{"formula": "YFeGe", "sg": "No. 139", "xc": "LDA", "net magnetization [μB per atom]": 0.00}